First-principles data

r²SCAN gives HoNiBi (space group F-43m, #216) a formation energy of -0.8 eV/atom.
r²SCAN gives TbBe13 (space group Fm-3c) a formation energy of -0.2 eV/atom.
r2SCAN+rVV10 predicts that K3La2NpS6 (space group C2/m) has a formation energy of -2.1 eV/atom.
r2SCAN+rVV10 gives gallium(III) selenide (Ga2Se3) (space group P6122, #178) a formation energy of -0.7 eV/atom. Experiment gives Ga2Se3 (phase not stated) a formation enthalpy of -406 kJ/mol.
r²SCAN gives SrMgIn2 (space group Cmcm) a formation energy of -0.4 eV/atom.
r²SCAN predicts that ScMo3B4 (space group Amm2) has a formation energy of -0.6 eV/atom.
r²SCAN predicts that Ba2Ca6Pt (space group Fm-3m, #225) has a formation energy of -0.3 eV/atom.
r²SCAN predicts that Ta5Mo (space group P4/mmm) has a formation energy of -0.1 eV/atom.
r2SCAN+rVV10 predicts that osmium hexafluoride (OsF6) (space group Pnma, #62) has a formation energy of -1.9 eV/atom.
r2SCAN+rVV10 predicts that C4H18Cl4CoN8O4 (space group P21/c) has a formation energy of -0.7 eV/atom.
r²SCAN predicts that LiAgAl (space group P3m1, #156) has a formation energy of -0.2 eV/atom.
r²SCAN gives Pt3Ag4 (space group C2/m, #12) a formation energy of 0.0 eV/atom.
r2SCAN+rVV10 predicts that KCdSbCl6 (space group P312, #149) has a formation energy of -1.5 eV/atom.
r2SCAN+U predicts that MnSc6O12 (space group R-3, #148) has a formation energy of -3.3 eV/atom.
r²SCAN predicts that Ni7PtSi8 (space group P-1, #2) has a formation energy of -0.5 eV/atom.
r2SCAN+rVV10 gives Bi2Se2IBr (space group P3m1, #156) a formation energy of -0.6 eV/atom.